Formula  Space group  Method  Theoretical energy gap [eV]
BaHf(BO3)2  R-3c  DD-r2SCANH with spin-orbit coupling  8.38
Y2AgTe  Cmcm  HSE  0.00